With r2SCAN molecular dynamics, we obtain for a primary knock-on silicon atom in Si in #227 (4-fold coordinated by Si, 144 atoms in the cell, 0 K, knock-on direction ≈3° from [210] and 38° from an outward bond vector, Si atom 3.6 Å ahead and 1.4 Å off that line, one run with recoil energy 17.2 eV) an E_pot(t = 37.73 fs) − E_pot(perfect crystal) of 11.49 eV, an E_pot(t = 56.33 fs) − E_pot(perfect crystal) of 11.98 eV and an E_pot(t = 85.44 fs) − E_pot(perfect crystal) of 14.77 eV.
Calculations on the P(CH3)3/Cu(111) adsorption system with r2SCAN+rVV10//rev-vdW-DF2 (remark: the same calculation in rev-vdW-DF2 missed its lab check on binding energies) yield a G_ads (harmonic), 10 Pa, 200 °C of -0.52 eV, a G_ads (harmonic), 10 Pa, 300 °C of -0.27 eV and a G_ads (harmonic), 10 Pa, 400 °C of -0.03 eV.
With rev-vdW-DF2, we obtain for the dissociation step *Ir(CH2CHCH2)3 → *Ir(CH2CHCH2)2 + *CH2CHCH2 on the (110) facet of IrAl terminated by both Al and Ir (remark: this method missed its lab check; only an estimate, as no saddle converged) an ETS − EIS, with the adsorbed reactant as initial state of 0.74 eV and an apparent activation energy relative to the gas-phase reactant of 0.01 eV.
Calculations on the etch step (*Si)SiCl3 + Cl(g) → *Si• + SiCl4(g) (Cl• breaking the last Si-Si back bond; once the site has reacted with 2 Cl2) on Si0.5Ge0.5(100) (2×1) reconstruction with one Cl on each atom of the dimers (1.22 nm² supercell) with r2SCAN+rVV10 (remark: this method missed its lab check on barriers; includes the strain of a crowded layer; one random arrangement of the alloy; other bonds change too; semilocal DFT tends to lower or remove radicals' barriers) yield a reverse barrier height referenced to the adsorbed products of 4.60 eV.
With HSE06 hybrid DFT, we obtain for the point defect Ti_{Sn} in rutile O2Sn in #136 (remark: a charge may not be stable; the carriers may be the host's own; a further charge may be stable; this method missed its lab check) a most positive thermodynamically stable charge state of 2 e.
Calculations on the etch step (*N)2(*NH)Si(SH) + HF(g) → (*N)2SiF(SH) + *NH2 (HF breaking the Si-N back bond (to *NH)) on β-phase Si3N4 (0001) surface functionalized with NH2 at 6.0 groups/nm² and NH at 6.0 groups/nm² (cell area 1.50 nm²) with r2SCAN+rVV10 (remark: this method missed its lab check on barriers) yield an activation barrier relative to the adsorbed reactants of 2.10 eV, a TS energy relative to isolated reactants of 1.35 eV and a reverse energy barrier ΔE‡ relative to an intermediate of 0.97 eV.
Calculations on the reaction NH* + O* → OH* + N* on Ir(211) with rev-vdW-DF2 (remark: not checked against measurements) yield a reaction energy relative to isolated adsorbed species, without coadsorbate interactions of 0.15 eV.
Calculations on an In atom (neighbours O at 2.05, 2.15, 2.16, 2.26, 2.26 and 2.29 Å; nearest metal Ga at 3.04 Å; 4.52 Å from the defect) at an O vacancy (charge +1; the missing O was bonded to 1 In, 1 Ga and 1 Zn; nearest metals Ga at 1.8 Å, In at 2.1 Å, Zn at 2.7 Å, Zn at 3.0 Å and Ga at 3.4 Å) in InGaZnO4 (amorphous) with r2SCAN meta-GGA (remark: a learned potential made the glass; this form is never the stable one in HSE06) yield a s-like net spin within the atom's PAW radius of 0.002 electrons, a p-orbital spin population in the atom's PAW sphere of 0.000 electrons and an atomic d spin population ρd within the PAW radius of 0.000 electrons.
With r2SCAN meta-GGA, we obtain for the point defect Si_{W} in O3W in #14 (remark: this charge state isn't settled) a Bader charge of the Si atom in charge state +1 of 3.36 e and a Bader charge of the Si atom in charge state -2 of 3.34 e.
Calculations on an adatom of Ni on free-standing monolayer h-BN with HSE06 hybrid DFT yield a ground-state charge for electron chemical potential at midgap of 0.00 e, a maximum stable defect charge q_max of 1 e and a most negative stable charge state of -1 e.
Calculations on the perovskite phase of NdLuO3 (SG Pnma, σij = 0, pseudocubic a ≤ b ≤ c) with DFT (PBEsol) (remark: the same calculation in PBEsol on the r2SCAN+rVV10 structure missed its lab check) yield an electronic dielectric constant along a of 4.66, a high-frequency dielectric constant along b of 4.66 and an optical dielectric constant along the c axis of 4.37.
With r2SCAN+rVV10, we obtain for the reaction aniline → NHPh* + H* (by N-H scission, opening one of the surface's Si-O bonds) on SiO2(101) (α-cristobalite, 4.9 Si-H/nm²) (surface cell area 1.63 nm²) a dTS(H–O) of the bond formed in the reaction of 1.10 Å, a dTS(N–Si) of the bond formed in the reaction of 1.88 Å, a dTS(N–H) of the bond cleaved in the reaction of 1.41 Å, a dTS(O–Si) of the bond cleaved in the reaction of 1.99 Å and a lower bound for the imaginary normal-mode frequency of the first-order saddle point of 650 cm⁻¹.
Calculations on the mean line of the regular O atoms inside the amorphous Al2O3 in a stack of Al2O3 on In-terminated InAs(001) with HSE06 ΔSCF (remark: one small model of the interface) yield an O 1s line position on the binding-energy scale (InAs VBM at zero, calibrated to one measured line) of 530.47 eV.
With DD-PBE0, we obtain for N_O in amorphous In-Ga-Zn-O (In:Ga:Zn = 3:2:1) (mean of the values at the individual sites) (remark: a learned potential made the glass; not checked against measurements, and a related check on crystals missed) a charge-state transition level (+1/−1) under the CBM of 1.25 eV and a charge-state transition level (+1/−1) referenced to the VBM of 2.04 eV.
With HSE06 hybrid DFT, we obtain for the point defect In_{Si} in 4H-CSi (4H polytype, charge 0, spin 1/2, on the hexagonal site of Si, about C1 symmetry, nucleus: C with 3 Si at 1.84 to 1.86 Å and 1 In at 2.13 Å, 3.47 Å from the atom with the most spin) a ¹³C Fermi contact term a of 14.6 MHz, a ¹³C anisotropic hyperfine parameter b (A∥ = a + 2b) of 18.1 MHz, a Voronoi atomic spin population ρ of 0.178 electrons, a spin-up minus spin-down s occupation in the atom's PAW sphere of 0.005 electrons and a p-orbital spin population in the atom's PAW sphere of 0.101 electrons.
Calculations on a shorted capacitor of polar (Pca21) Hf0.5Zr0.5O2 (001) between CoSi2(110) electrodes (8 cation planes thick, ordered alloy, fluorite-type CoSi2 strained to fit the film, abrupt single-domain model, polarization counted from cubic fluorite) with r2SCAN+rVV10 (remark: this method missed its lab check; includes any change in the interface's bonding) yield a change in the interfacial barrier EC − EF on ferroelectric switching (P away from minus toward the electrode) of -0.10 eV, a Φn(P away from electrode) − Φn(P toward electrode), scaled to a thick film of -0.10 eV and an effective screening length λ_eff of -0.008 Å.